First-principles data

| formula | functional | W_sep [J/m^2] | shortest distance across the interface [Å] | contact potential difference (CPD) [eV] |
|---|---|---|---|---|
| Pt(110) deposited on ZrPtGe(100), lattice match 4 | r2SCAN+rVV10 | 6.13 | 2.53 | 1.95 |
| P42/mnm RuO2(110) on Fm-3m Al(100) | r2SCAN+rVV10 | 3.37 | 1.76 | 1.12 |